* reaction Ru(CH2CHCHCH2)(PhEt)* → Ru(CH2CHCHCH2)* + PhEt* on Ru(0001) precovered with 10.1 H per nm², 1.59 nm² cell, PhEt: ethylbenzene: r²SCAN+rVV10//rev-vdW-DF2 (remark: the same calculation in rev-vdW-DF2 missed its lab check on clean surfaces' barriers; the search may have missed a lower arrangement of the layer; the clean surface was searched harder than the layer) change in apparent activation energy relative to the clean surface, both measured from the gas phase 0.73 eV
* HF* → F* + H* on F-precovered Rh(111) (11.9 F atoms/nm²), surface cell area 1.01 nm²: RPBE//rev-vdW-DF2 (remark: the barrier may be too high, as the path starts above the reactants' lowest state; a lower path, on which other bonds change too, may exist; only an estimate, as no saddle converged; it binds differently on the clean surface) change in apparent activation energy relative to the clean surface, both measured from the gas phase 2.03 eV
* the reaction H2O2* → OOH* + H* on Mo(110) precovered with 3.6 PF3 per nm², 1.12 nm² cell: rev-vdW-DF2 (remark: this method missed its lab check on clean surfaces' barriers; only an estimate, as no saddle converged; a reactant or product has no intact minimum; the clean surface's value is doubtful) change in apparent activation energy relative to the clean surface, both measured from the gas phase -0.14 eV
* reaction IrCp(CO)2* → Ir(CO)2* + (Cp)* on Ir(211) precovered with 7.7 CO per nm², surface cell area 1.82 nm²: r²SCAN+rVV10//rev-vdW-DF2 (remark: the same calculation in rev-vdW-DF2 missed its lab check on clean surfaces' barriers; the saddle has no imaginary mode on a rigid slab; the clean surface's value is doubtful) change in apparent activation energy relative to the clean surface, both measured from the gas phase 1.99 eV